Within at 0 K, r2SCAN, KLaZr<sub>2</sub>O<sub>6</sub> (space group Cm) is found to have a largest clamped Pockels coefficient r of 10.59 pm/V, a clamped n³r in the best direction of 99.8 pm/V and a largest clamped n³r over the permittivity along the field of 3.69 pm/V.

Within at 0 K, r2SCAN, W(PO<sub>4</sub>)N (space group P4mm) is found to have a largest clamped Pockels coefficient r of 8.35 pm/V, a clamped n³r in the best direction of 71.7 pm/V and a largest clamped n³r over the permittivity along the field of 12.66 pm/V.

Within at 0 K, the Pockels tensor, anorpiment (As2S3) (space group P-1) is found to have a largest clamped Pockels coefficient r of 0.00 pm/V, a clamped n³r over the permittivity along the field in the best direction of 0.00 pm/V and a largest clamped n³r of 0.00 pm/V.

Within at 0 K, r2SCAN, BeSO<sub>4</sub> (space group I-4) is found to have a largest clamped Pockels coefficient r of 0.69 pm/V, a largest clamped n³r over the permittivity along the field of 0.58 pm/V and a clamped n³r in the best direction of 2.5 pm/V.

Within at 0 K, r2SCAN, Ca3Zr2TiO9 (space group P3c1) is found to have a largest clamped Pockels coefficient r of 15.89 pm/V, a clamped n³r in the best direction of 142.7 pm/V and a largest clamped n³r over the permittivity along the field of 4.96 pm/V.

Within at 0 K, r2SCAN+rVV10, LiAgTa2O6 (space group R3) is found to have a largest clamped Pockels coefficient r of 30.90 pm/V, a clamped n³r in the best direction of 362.1 pm/V and a largest clamped n³r over the permittivity along the field of 7.55 pm/V.

BaTiO<sub>3</sub> (space group Cmc2<sub>1</sub>) was studied in at 0 K, r2SCAN+rVV10, where its largest clamped Pockels coefficient r equals 26.30 pm/V, its clamped n³r in the best direction equals 313.4 pm/V and its largest clamped n³r over the permittivity along the field equals 2.14 pm/V.

BHS (space group R3m) was studied in at 0 K, r2SCAN+rVV10, where its largest clamped Pockels coefficient r equals 0.60 pm/V, its largest clamped n³r equals 5.4 pm/V and its clamped n³r over the permittivity along the field in the best direction equals 1.04 pm/V.

Within at 0 K, r2SCAN, BaAl(BO3)F2 (space group P-62c) is found to have a largest clamped Pockels coefficient r of 1.18 pm/V, a clamped n³r in the best direction of 5.3 pm/V and a largest clamped n³r over the permittivity along the field of 0.60 pm/V.

Within at 0 K, r2SCAN, PbAl<sub>2</sub>O<sub>4</sub> (space group Ama2) is found to have a largest clamped Pockels coefficient r of 6.52 pm/V, a clamped n³r in the best direction of 43.4 pm/V and a largest clamped n³r over the permittivity along the field of 3.38 pm/V.

KPbHS2 (space group R3m) was studied in at 0 K, r2SCAN+rVV10, where its largest clamped Pockels coefficient r equals 12.40 pm/V, its clamped n³r in the best direction equals 132.7 pm/V and its largest clamped n³r over the permittivity along the field equals 13.50 pm/V.

MgTe (space group F-43m) was studied in at 0 K, r2SCAN, where its largest clamped Pockels coefficient r equals 1.59 pm/V, its largest clamped n³r equals 17.6 pm/V and its clamped n³r over the permittivity along the field in the best direction equals 2.42 pm/V.